Computed values

Be2Cd2HgTe5 [R3m] | r2SCAN | me* 0.12 m_0
alpha-molybdenum(VI) oxide | vdW-DF2 | me* 1.11 m_0
B2CSe [R3m], nanosheet, N = 2 layers | LAK | me* 0.75 m_0
rhombohedral molybdenum disulphide | LDA | me* 0.64 m_0; vs experimental value: MoS2 (P63/mmc): electron mass 0.85 m_e (approximate, electron-doped surface layer, density of order 1e13 cm-2, ARPES)
AsLu2O8V [I-4m2] | PBE | me* 2.30 m_0
Bi2CdO6 [Pmn21] | mBJ | me* 0.51 m_0
tungsten disulfide (WS2) [P63/mmc] | rev-vdW-DF2 | me* 0.49 m_0
gallium telluride (GaTe) [R3m], nanosheet, layer count 1 | LDA | me* 0.26 m_0
Bi2Se2Te [C2/m], nanosheet, N = 2 layers | PBE+D4 | me* 0.10 m_0
2H-WTe2 [P63/mmc], sheet, 3 layers | rVV10 (remark: doubtful) | me* 0.32 m_0
δ-gallium selenide [P63mc], nanosheet, N = 4 layers | LDA | me* 0.12 m_0
AlInS3 [Cm], nanosheet, N = 2 layers | PBE+D3 (remark: doubtful) | me* 0.43 m_0
O8PbSiZr2 [I-4m2] | PBEsol | me* 0.73 m_0
YSc2InAlN5 [Imm2] | LDA | me* 0.30 m_0
In2SeTe [R3m], nanosheet, N = 2 layers | PBE+D3(BJ) | me* 0.14 m_0
GaInSSe [P3m1] | PBE+D3 | me* 0.13 m_0
Al3N8Sc5 [Cmm2] | PBEsol (remark: doubtful) | me* 0.33 m_0
MoO6W [Pm] | PBE (remark: doubtful) | me* 0.84 m_0
Mg2HgZnTe4 [C2] | PBEsol+D3(BJ) | me* 0.12 m_0
CdMgO4Zn2 [Cm] | PBEsol | me* 0.16 m_0
HfS4Zr [P21/m], nanosheet, N = 2 layers | r2SCAN+rVV10 (remark: doubtful) | me* 0.50 m_0
Cd5Mg2O8Zn [Pm] | r2SCAN | me* 0.17 m_0
2H-molybdenum ditelluride [P63/mmc], nanosheet, N = 2 layers | LDA (VWN) (remark: doubtful) | me* 0.56 m_0
GaInO6Sc2 [Cm] | PBEsol | me* 0.46 m_0